{"formula": "TiMnFeGa", "sg": "P-43m", "xc": "MACE-MPA-0 (machine-learned potential)", "formation energy from the elements [eV/atom]": -0.32}